compound  space group  method  remark  bulk elastic modulus [GPa]
Fe4Ni5Pt  Amm2  EAM (force field)  -  158
As2Cr  Pnn2  MACE-MPA-0+D3(BJ) (machine-learned potential)  doubtful: it relaxed to a cell whose proportions differ from the given one's by over 8%  116